DFT results

| Formula | Symmetry | Theory | Holes' distance to the next band at their edge [eV] | Electrons' least distance to the next band, among the states near their edge [eV] | Holes' least distance to the next band, among the states near their edge [eV] | Distance from the electrons' edge to the other spin's [eV] | Distance from the holes' edge to the other spin's [eV] | Mean hole mass within the layers [mₑ] |
|---|---|---|---|---|---|---|---|---|
| Tl4V2O7 | No. 166 | r2SCAN+rVV10 | 0.18 | 0.00 | 0.08 | 0.00 | 0.00 | 0.57 |